## diffusion of titanium along the Σ3 (111)[1-10] symmetrical tilt grain boundary in face-centered cubic copper
DFT (PBEsol) results
remark: the same calculation in r2SCAN missed its lab check
ΔE_seg (reference: most stable solute site in bulk Cu, negative = segregation favored): 0.02 eV